Calculated properties

When a pair made of a H interstitial defect and the Zn vacancy in wurtzite zinc(II) oxide (P63mc, #186) (lowest-energy configuration for each charge state) is calculated with HSE (remark: not checked against measurements), the minimum eigenvalue of the elastic dipole tensor P(q = +1), electron chemical potential at the VBM (positive for a defect that expands the host) is 3.7 eV, the middle eigenvalue of the elastic dipole tensor, charge state +1, E_F at the valence band maximum (positive for lattice expansion) is 6.5 eV and the highest elastic dipole principal value for the defect with charge +1, Fermi level at the top of the valence band (expansion positive) is 7.0 eV.
When a Mo-for-Ge substitution in rutile germania (lowest-energy configuration for each charge state) is calculated with r²SCAN (remark: not checked against measurements), the minimum eigenvalue of the elastic dipole tensor P(q = +2), electron chemical potential at the VBM (positive for a defect that expands the host) is 5.1 eV, the middle eigenvalue of the elastic dipole tensor, charge state +2, E_F at the valence band maximum (positive for lattice expansion) is 11.6 eV and the highest elastic dipole principal value for the defect with charge +2, Fermi level at the top of the valence band (expansion positive) is 15.1 eV.